Simulation summary

| Compound | Symmetry | System | Theory | Remark | net magnetic moment μ [μB per atom] |
|---|---|---|---|---|---|
| wolframite-type NiWO$_{4}$ | - | (110)-oriented surface, thickness t = 7.1 Å | GGA-PBEsol | not the ground state | 0.33 |
| Co$_{3}$Zn | R$\bar{3}$m | (10$\bar{1}$0)-oriented surface, thickness t = 4.3 Å | HSE | - | 1.40 |
| MnO$_{2}$ | - | thin film exposing the (001) face, with a thickness of about 10 Å | GGA-PBEsol | not the ground state | 1.00 |
| CrCo3 | P63/mmc | - | r²SCAN | doubtful | 0.28 |